Computed values

| compound | space group | case | method | result |
|---|---|---|---|---|
| AgZnGeTe₃ | P2₁/c, #14 | - | DFT (r2SCAN) | calculated band gap 1.10 eV |
| magnesium nickel fluoride MgNiF₆ | R3̄, #148 | - | DFT (r2SCAN) | formation energy -2.50 eV per atom |
| ordered Ba₀.₅Ca₀.₅Hg₂ | P6/mmm, #191 | (101̄2) face | DFT (r2SCAN) | work function 2.98 eV |
| Rb2ZrAs2 | Ibam | - | hybrid DFT (HSE06) | calculated band gap 1.20 eV |
| CrMn₄Cu₂Al₅Si₆ | R3̄m, #166 | - | DFT (r2SCAN) | formation energy -0.14 eV per atom |
| FeTaTe3 | P21/m | - | r2SCAN+rVV10 | density 7.69 g/cm³; energy above competing phases -9 meV/atom; cohesive energy 4.46 eV/atom |
| hafnium titanium tin oxide Hf₄TiSn₃O₁₆ | P2, #3 | - | DFT (r2SCAN) | formation energy -2.98 eV per atom |
| intermetallic Fe₃Ni₂Cu₃ | P4/mmm, #123 | - | DFT (r2SCAN) | bulk modulus 176 GPa |
| Hf₄CN₃ | R3̄m, #166 | (011̄8) face | DFT (r2SCAN) | work function 2.33 eV |
| gamma-manganous sulfide | - | - | r2SCAN+rVV10 | largest longitudinal piezoelectric strain coefficient 6.6 pC/N; largest longitudinal piezoelectric stress coefficient 0.29 C/m²; largest transverse coefficient e31,f of a clamped film 0.33 C/m²; hydrostatic piezoelectric coefficient 1.1 pC/N; least principal strain coefficient in a field along the polar axis -5.2 pC/N; largest piezoelectric shear coefficient 9.8 pC/N |
| Mo3O7F2 | Amm2 | wavelength: 555, thickness: 200 | DFT (r2SCAN) | redness a* 34; yellowness b* 3; chroma C* 34; share of sunlight that a flat surface absorbs 52 %; transmittance of daylight through a film 200 nm thick 11 %; width of the hyperbolic range of photon energy 0.00 eV |
| NiRhTeO₆ | P4₂nm, #102 | - | r2SCAN+U | density 6.65 g/cm³; energy above competing phases 20 meV/atom |